Q: What does DFT-r2SCAN give for a dilute Cu solute in cubic Ta<sub>2</sub>MoOs (Fm-3m)?
A: The E<sub>sol</sub>(Cu) is 0.37 eV, the solution energy of Cu at the solubility limit is 0.37 eV, the misfit volume of Cu is -2.3 Å3 and the heat of solution at saturation minus that from the element is 0.00 eV.

Task: estimate the r²SCAN+rVV10 result for the (10-14) surface of Sr2Te (R-3m).
Answer: work function Φ 2.59 eV

Q: What does DFT-r2SCAN give for orthorhombic GdRhTe (Pnma)?
A: The D<sub>calc</sub> is 9.80 g/cm^3, the energy above the convex hull of competing phases is 108 meV atom⁻¹, the cohesive energy (E<sub>coh</sub>) is 5.01 eV/atom and the density of states at the Fermi level is 0.18 per eV per atom.

Q: What does DFT-r2SCAN give for the (100) surface of W5Ge3 (I4/mcm)?
A: The work function Φ is 4.19 eV.